We ran DFT (PBEsol) on Cd4SSe3 [Pm] (-0.8% biaxial strain in the (001) plane) and found that its strain energy per atom is 0.778 meV/atom and its average in-plane normal stress (+ tensile, − compressive) is -0.571 GPa. We ran MS2 on AuSn2 [R-3m] and found that its DOS within ~0.2 eV of EF is 0.499 states/eV per atom and its Fermi velocity averaged over the Fermi surface is 9.495 10⁵ m/s. We ran MS0 on NbP2 [C2/m] and found that its atomic volume is 16.0 Å^3/atom. When rutile WO2 [P42/mnm] is calculated with revTPSS, the DOS within ~0.2 eV of EF is 0.244 states/eV per atom. We ran optB88-vdW on Ge3PbSi3Sn [Pm] and found that its E_f is 0.18 eV per atom. We ran DFT (PBEsol) on ordered Ba1.5Sr0.5CdSb2 [Cm] and found that its average electron effective mass is 0.28 m0. When Ga3Mg2Ru [R-3m] is calculated with DFT (PBEsol), the E_f is -0.31 eV per atom. We ran DFT (PBEsol) on ordered Rb0.5K0.5ZnSb [P-3m1] and found that its lowest zone-centre optic mode frequency (negative when imaginary) is 34.85 cm⁻¹, its orientation-averaged phonon thermal conductivity at room temperature is 2.276 W/mK, its κL perpendicular to c at room temperature is 3.035 W/mK, its κph ∥ c at room temperature is 0.759 W/mK and its isotropic average of the lattice thermal conductivity tensor at room temperature in the absence of isotopic disorder is 2.317 W/mK. When PdP2O6 [Pmna] (-1.5% uniaxial strain along [100]) is calculated with MACE-MPA-0 (machine-learned potential) (remark: without LO-TO splitting), the maximum zone-center phonon frequency (no LO-TO splitting) is 1121 cm⁻¹. We ran DFT (r2SCAN) on Br4I2Rb2S [C2/m] (remark: doubtful) and found that its hole effective mass mh* harmonically averaged over directions is 0.926 m0. When BaRhSi2 [R-3m] is calculated with DFT-LDA, the atomic volume is 20.8 Å^3/atom. When CaSe7Y4 [Cm] is calculated with DFT-LDA, the atomic volume is 24.6 Å^3/atom.